Computed values

formula; functional; nearest surface Ti distance from adsorbate Si [angstrom]; shortest Si(adsorbate)–Si(surface) bond length [angstrom]; maximum Cl-Si bond length within the adsorbate [angstrom]; Si-C bond length of the adsorbed species [angstrom]; maximum C–C bond distance in the adsorbate [angstrom]
Si-terminated C54-TiSi2(111) surface with adsorbed cyclo[CH(SiCl2)CHCHCHCH]; rev-vdW-DF2; 2.65; 2.87; 2.16; 1.95; 1.48